Computed values

When monoclinic AlO3Y in P21/m is calculated with r2SCAN, the electron band mass is 0.48 m0. We ran MS-B86bl on CsScSeTe in R3m and found that its electron band mass is 0.63 m0. When monoclinic CdMgO3Zn in Cm is calculated with mTASK, the electron band mass is 0.30 m0. We ran r2SCAN on KRhS2 in R-3m (remark: doubtful: the gap is so narrow that the bands may be inverted) and found that its electron band mass is 0.40 m0. When TaIrSn in F-43m is calculated with LDA, the electron band mass is 0.26 m0. When monoclinic SSb2Se3 in Cm is calculated with LDA, the electron band mass is 0.22 m0. We ran r2SCAN+D3(BJ)-ATM on orthorhombic Ba2Lu2O5 in Ima2 and found that its electron band mass is 0.53 m0. When orthorhombic BaF6Sn2 in Immm is calculated with r2SCAN+rVV10, the electron band mass is 0.79 m0.